DFT results

Pd2CuSn (P4/mmm) by r²SCAN → bulk modulus 156 GPa
FeCo4Ni3 (Pmm2) by SevenNet-0 (machine-learned potential) → bulk modulus 148 GPa
Sc5SeTe4 (R-3m) by PBEsol → bulk modulus 73 GPa
Y6AlN7 (I4/mmm) by PET-OMat-S (machine-learned potential) → bulk modulus 151 GPa
CrAs2 (Pnn2) by MACE-MPA-0+D3(BJ) (machine-learned potential) (remark: doubtful: it relaxed to a cell whose proportions differ from the given one's by over 8%) → bulk modulus 116 GPa
V6Ga2C (P4/mmm) by PBEsol → bulk modulus 200 GPa
CaCo2Sn7 (I4/mmm) by MACE-MPA-0 (machine-learned potential) → bulk modulus 66 GPa
Na2ThSb2 (P-3m1) by HSE06 → bulk modulus 38 GPa
Lu4Si3GeO14 (R-3m) by MACE-MPA-0 (machine-learned potential) → bulk modulus 215 GPa
Ba2Y2Sn2O (I4/mmm) by MACE-MPA-0+D3(BJ) (machine-learned potential) → bulk modulus 43 GPa
Rh2CoGe (I4/mmm) by LDA → bulk modulus 252 GPa
Ti3Pd3Ge2Si (Imm2) by SevenNet-l3i5 (machine-learned potential) → bulk modulus 132 GPa
V3NbMn2 (P4/mmm) by r²SCAN → bulk modulus 221 GPa
Ti3Ru4Zn (R-3m) by PET-OMat-S (machine-learned potential) → bulk modulus 196 GPa
HfTi5Ga2O2 (Amm2) by PBEsol → bulk modulus 164 GPa
Zn6S2Se3Te (Pm) by PET-MAD-S 1.6 (machine-learned potential) → bulk modulus 62 GPa